Simulation summary

Formula	Symmetry	Case	Theory	Remark	Result
PbZrO3	Pbam	interstitial Li	hybrid DFT (HSE06)	this charge state isn't settled	nearest-neighbour Li–O distance, charge state -1 1.97 Å
hexagonal germanium dioxide	-	lithium-on-germanium substitution	DFT (r2SCAN)	-	nearest-neighbour Li–O distance, charge state 0 1.88 Å; distance of the Li atom from the lattice site, charge 0 1.29 Å; nearest-neighbour Li–O distance, charge state -1 1.85 Å; distance of the Li atom from the lattice site, charge -1 1.03 Å; nearest-neighbour Li–O distance, charge state -2 1.82 Å; distance of the Li atom from the lattice site, charge -2 0.45 Å
zircon (ZrSiO4)	-	lithium-on-zirconium substitution	DD-RSH-CAM	-	nearest-neighbour Li–O distance, charge state -1 1.97 Å; distance of the Li atom from the lattice site, charge -1 0.42 Å; nearest-neighbour Li–O distance, charge state -3 2.19 Å; distance of the Li atom from the lattice site, charge -3 0.03 Å